At the DFT (r2SCAN) level, the (001) surface of Ta₅Ru₆Ni (Immm) (12.8 Å film) shows a specific surface energy of 2.7 J m⁻².